Simulation summary

When Ca10Si6F (space group I-42m) is calculated with r2SCAN meta-GGA, the bulk modulus is 46 GPa.
We ran r2SCAN+rVV10 on C10H12N2O6SZn (space group C2/c) and found that its bulk modulus is 22 GPa.
When CaYCuSi3 (space group Fmmm) is calculated with r2SCAN meta-GGA, the bulk modulus is 88 GPa.
We ran r2SCAN meta-GGA on Nb4FeGe3 (space group I4/mcm) and found that its bulk modulus is 182 GPa.
We ran r2SCAN meta-GGA on calcium gallium sulfide (CaGa2S4) (space group Fddd) and found that its bulk modulus is 47 GPa.
When ZrTi3As4 (space group P3m1) is calculated with r2SCAN meta-GGA, the bulk modulus is 126 GPa.
When Ca3RhCu (space group Pmmn) is calculated with r2SCAN meta-GGA, the bulk modulus is 35 GPa.
When SrPdAuGe2 (space group I-4m2) is calculated with r2SCAN meta-GGA, the bulk modulus is 84 GPa.
We ran r2SCAN+rVV10 on CaLa2Se4 (space group I-42d) and found that its bulk modulus is 62 GPa.
When Sr2PdPtAl4 (space group Amm2) is calculated with r2SCAN meta-GGA, the bulk modulus is 61 GPa.
We ran r2SCAN+rVV10 on Ba3BiSb (space group P21/c) and found that its bulk modulus is 23 GPa.
When Zr2Cr3Fe (space group Amm2) is calculated with r2SCAN meta-GGA, the bulk modulus is 85 GPa.
When SrCe2PN5 (space group I4/mcm) is calculated with r2SCAN meta-GGA, the bulk modulus is 158 GPa.
We ran r2SCAN meta-GGA on ScCo2Ni4 (space group I4/mmm) and found that its bulk modulus is 176 GPa.
We ran r2SCAN meta-GGA on PdPtCu2 (space group Cmmm) and found that its bulk modulus is 195 GPa.
When Ca5AgGa2 (space group I4/mcm) is calculated with r2SCAN meta-GGA, the bulk modulus is 31 GPa.